Calculations on thermal ALD of NiSi2 on Si-terminated NiSi2(111) from NiCp(NO), then SiH3Cl (doses: 10 Pa for 2 s then 100 Pa for 10 s, with 5 s purges) with a mean-field microkinetic model on r2SCAN+rVV10//rev-vdW-DF2 (worse than guessing on published processes) (remark: this model missed its lab check; growth from the precursor alone may be false; the model has no sink for the precursor's carbon, so any that stays limits growth; some by-products' volatility is assumed; saturation is unsure, as dense layers rebuild the surface; no growth of NiSi2, with solid SiO2 favoured; that may be false, as this functional puts deposition too far uphill) yield a net Ni atom uptake per ALD cycle at 400 °C of 0.012 atoms/nm² and a net Si atom uptake per ALD cycle at 400 °C of 0.024 atoms/nm².
With DFT (r2SCAN), we obtain for a Si dangling bond (backed by three Si) near the interface of HfO2 on Si(001) (0.6 Å into the Si from interface 1, the upper (001) face of Si against HfO2, total charge 0, reaction: among the atoms of Si• + HF, a step that breaks Si-Si, Hf-F and O-H and forms Si-F, Si-H and O-Hf) (remark: one path at one site in one model; an end point may not be fully relaxed; the path dips below its end; not checked against measurements) a ΔE = E$_{final}$ − E$_{initial}$ of -0.11 eV.
Calculations on a Ga atom (bonded to 4 O; 3.67 Å from the defect) at an O vacancy (charge 0; the missing O was bonded to 3 In and 1 Ga; nearest metals In at 2.0 Å, Ga at 2.0 Å, In at 2.2 Å, In at 2.5 Å and Zn at 3.5 Å) in a-InGaZnO$_4$ (low density, 4.75 g/cc) with LAK on r2SCAN geometries (remark: such values missed their lab check; a learned potential made the glass; the sign means little, as η is near 1) yield a nuclear quadrupole coupling constant C_Q of ⁷¹Ga of 23.2 MHz.
Calculations on EtCp adsorbed on Rh(211) with rev-vdW-DF2 yield a total net Bader charge summed over the adsorbate atoms of -0.13 e, a ΔΦ upon adsorption (1 adsorbate per 1.07 nm²) of -0.86 eV and a maximum harmonic vibrational wavenumber of the adsorbate of 3093 cm⁻¹.